[r2SCAN] BiAl(BO₃)₂ (C2): mass that the first step gives off as O2 = 2.3 %
[r2SCAN] inverse spinel Mg2SnO4 (Imma): mass that the first step gives off as O2 = 13.8 %
[r2SCAN+U] MnSnO₄ (Cmmm): mass that the first step gives off as O2 = 3.4 %
[r2SCAN+U] Sr₄Mn₃O₁₀ (Cmce): mass that the first step gives off as O2 = 2.0 %